Calculated properties

Q: What does HSE give for the (100) facet of Ag3 Ba2 S2 Se2 (I4/mmm) (4.8 Å film)?
A: The calculated band gap E_g is 0.00 eV.

Task: estimate the r2SCAN+SOC result for LaRhSn2 (Cmcm).
Answer: calculated band gap E_g 0.00 eV

Q: What does GGA-PBEsol give for PtSnSe (Pca21)?
A: The calculated band gap E_g is 0.21 eV.

Task: estimate the HSE result for Ag2 Be1 Si1 Te4 (Fmm2).
Answer: calculated band gap E_g 0.74 eV

Task: estimate the GGA-PBEsol result for a (100) surface slab of Au2 In1 Ni1 (about 8 Å thick ({110} on the underlying tetragonal axes), with Ag for the outermost In).
Answer: calculated band gap E_g 0.00 eV

Q: What does optB88-vdW give for the (100) facet of Mg2 Rh2 Sr1 (P4/mbm) (7.8 Å film)?
A: The calculated band gap E_g is 0.00 eV.

Task: estimate the r²SCAN result for the (100) facet of Ge1 Mn1 Ni4 (C2/m) (15.0 Å film).
Answer: calculated band gap E_g 0.00 eV

Q: What does HSE12s give for the (100) surface of ScRuNiSi2 (I-4m2) (11.5 Å film)?
A: The calculated band gap E_g is 0.00 eV.

Task: estimate the HSE result for the (110) facet of Fe1 Hf2 Pt1 Sb2 (I-42d) (10.9 Å film).
Answer: calculated band gap E_g 0.48 eV

Task: estimate the LDA result for Co1 Rh1 Ti4 (P4/mmm).
Answer: calculated band gap E_g 0.00 eV

Task: estimate the HSE result for the (001) facet of Ag2 In1 (Cmcm) (12.0 Å film).
Answer: calculated band gap E_g 0.00 eV

Q: What does HSE give for a (10-11) surface slab of aluminum (about 11 Å thick)?
A: The calculated band gap E_g is 0.00 eV.